fourth transition state in the aqueous cleavage of the Si-O bond of SiF3-OSiH3 (a cluster model of SiO2) by NH2O⁻, 3 further explicit waters, etchant at 1 mol/L, associative path; at this point: Si-O forms
functional: ωB97M-V/SMD//B3LYP-D4
bond order (Wiberg) of the Si–O linkage to the departing fragment: 0.62
central Si atomic charge (IAO): 1.96 e
q_IAO(leaving O): -1.02 e
Wiberg bond index (WBI) for the incipient Si–O bond: 0.10

the fourth transition state in the aqueous cleavage of the Si-O bond of Si(CH2SiH3)(OH)2-OSiH3 (a cluster model of a low-k film or a silane's monolayer) by HF with H3O⁺, 3 further explicit waters, etchant at 1 mol/L, its parts already together, associative path; at this point: H transfer
functional: ωB97M-V/SMD//B3LYP-D4
bond order (Wiberg) of the Si–O linkage to the departing fragment: 0.34
central Si atomic charge (IAO): 1.84 e
q_IAO(leaving O): -0.85 e

the second intermediate in the aqueous cleavage of the Si-O bond of Si(OH)3-OAl(OH)2(H2O) (a cluster model of a silicate of Al) by HF with H3O⁺, 3 further explicit waters, etchant at 1 mol/L, its parts already together, associative path; at this point: adduct
functional: ωB97M-V/SMD//B3LYP-D4
bond order (Wiberg) of the Si–O linkage to the departing fragment: 0.40
central Si atomic charge (IAO): 1.93 e
q_IAO(leaving O): -0.86 e
Wiberg bond index of the newly formed Si–F bond: 0.52

the second intermediate in the aqueous cleavage of the Si-O bond of Si(OH)3-OSiH3 (a cluster model of SiO2) by NH2OH (by its O), 3 further explicit waters, etchant at 1 mol/L, associative path; at this point: adduct
functional: ωB97M-V/SMD//B3LYP-D4
bond order (Wiberg) of the Si–O linkage to the departing fragment: 0.39
central Si atomic charge (IAO): 1.87 e
q_IAO(leaving O): -0.85 e

TS2 structure for aqueous-phase Si–O scission of Si(OH)₃-OSi(OH)₃ (a molecular model of SiO₂) by the OH⁻ anion, 2 further explicit waters, etchant at 1 mol/L, associative path; at this point: Si-O breaks
functional: ωB97M-V/SMD//B3LYP-D4
bond order (Wiberg) of the Si–O linkage to the departing fragment: 0.25
central Si atomic charge (IAO): 1.89 e
q_IAO(leaving O): -1.05 e

third intermediate in the aqueous cleavage of the Si-O bond of SiF3-OSi(OH)2F (a cluster model of SiO2) by HF with H3O⁺, 3 further explicit waters, etchant at 1 mol/L, its parts already together, associative path; at this point: adduct
functional: ωB97M-V/SMD//B3LYP-D4
bond order (Wiberg) of the Si–O linkage to the departing fragment: 0.34
central Si atomic charge (IAO): 2.02 e
q_IAO(leaving O): -0.84 e

the second transition state in the aqueous cleavage of the Si-O bond of Si(OSiH3)(OH)2-OSiH3 (a cluster model of SiO2) by H2O2 (keeping its O-O bond), 3 further explicit waters, etchant at 1 mol/L, associative path; at this point: H transfer
functional: ωB97M-V/SMD//B3LYP-D4
bond order (Wiberg) of the Si–O linkage to the departing fragment: 0.43
central Si atomic charge (IAO): 1.86 e
q_IAO(leaving O): -0.89 e

second transition state in the aqueous cleavage of the Si-O bond of Si(OSi(OH)3)2F-OSi(OH)3 (a cluster model of SiO2) by water (helped by H3PO4), 3 further explicit waters, etchant at 1 mol/L, associative path; at this point: H transfer
functional: ωB97M-V/SMD//B3LYP-D4
bond order (Wiberg) of the Si–O linkage to the departing fragment: 0.66
central Si atomic charge (IAO): 1.92 e
q_IAO(leaving O): -1.02 e